r2SCAN+U predicts that Fe₃VO₇ (#146) has a heat of formation of -1.88 eV per atom.
r2SCAN+rVV10 gives YAu2InSe5 (P-1) a heat of formation of -0.81 eV per atom.
r2SCAN+U predicts that FeF₃ (#63) has a heat of formation of -2.51 eV per atom. When FeF3 (trigonal, R-3c) is measured, the formation enthalpy is -1042 kJ/mol.
r2SCAN predicts that SrCaAgF₅ (#123) has a heat of formation of -3.31 eV per atom.
r2SCAN+U predicts that CoMnBO₅ (#14) has a heat of formation of -1.86 eV per atom.
r2SCAN predicts that MgMn₄Ge₃ (#65) has a heat of formation of -0.12 eV per atom.
r2SCAN gives ZrMn₂FeRh₄Ga₂ (#12) a heat of formation of -0.59 eV per atom.
r2SCAN predicts that Li₂Ti₂VN₅ (#2) has a heat of formation of -1.36 eV per atom.
r2SCAN+rVV10 gives NiSn₂Te₃ (#143) a heat of formation of -0.20 eV per atom.
r2SCAN+rVV10 gives K₂Hg₃Sn₂ (#166) a heat of formation of -0.13 eV per atom.
r2SCAN gives BaLa₅Ga₃ (#62) a heat of formation of -0.43 eV per atom.
r2SCAN predicts that HfTi2Mn2H2 (I4/mmm) has a heat of formation of -0.23 eV per atom.
r2SCAN+rVV10 gives Sb₂O₃ (#62) (without spin polarization) a heat of formation of -1.43 eV per atom. As measured, Sb4O6 (cubic, Fd-3m) has a formation enthalpy of -1409.2 kJ/mol (298 K).
r2SCAN+rVV10 predicts that Zn₂AuSbO₆ (#24) has a heat of formation of -1.22 eV per atom.
r2SCAN+rVV10 predicts that YC (#122) has a heat of formation of -0.36 eV per atom.
r2SCAN+rVV10 predicts that BaMgAsF (#166) has a heat of formation of -2.29 eV per atom.
PBEsol gives Ba4Tc3O12 (R-3m) a heat of formation of -2.25 eV per atom.
r2SCAN+rVV10 gives Zn2ZrS4 (P-31m) a heat of formation of -1.20 eV per atom.
r2SCAN+rVV10 gives Pb₂ZrO₅ (#19) a heat of formation of -2.09 eV per atom.
r2SCAN gives YCo₃Si (#166) a heat of formation of -0.34 eV per atom.
r2SCAN gives ScCr₂Co (#216) a heat of formation of 0.09 eV per atom.
r2SCAN gives NbO(PO4) (Cc) a heat of formation of -2.68 eV per atom.
r2SCAN+U predicts that CuCo₂FeO₅ (#63) has a heat of formation of -1.09 eV per atom.
r2SCAN+D4 gives C₁₄H₆N₆Se (#4) a heat of formation of 0.16 eV per atom.
r2SCAN gives Y₃CuO₅ (#148) a heat of formation of -3.19 eV per atom.
r2SCAN gives BaFe₄O₇ (#59) a heat of formation of -1.94 eV per atom.
r2SCAN+rVV10 predicts that In₂V₂Te₅ (#194) has a heat of formation of -0.35 eV per atom.
r2SCAN+U+rVV10 gives CdCl2-type NiCl₂ (#166) a heat of formation of -1.04 eV per atom. Experiment gives NiCl2 (R-3m) a formation enthalpy of -1.09 eV/atom (298 K).
r2SCAN+rVV10 gives MgZrSe₃ (#141) a heat of formation of -1.48 eV per atom.
r2SCAN+U predicts that CsV₂F₆ (#74) has a heat of formation of -3.19 eV per atom.
r2SCAN gives YScB₂O₆ (#2) a heat of formation of -3.30 eV per atom.
r2SCAN+U gives CuFeHf₂O₆ (#7) a heat of formation of -2.78 eV per atom.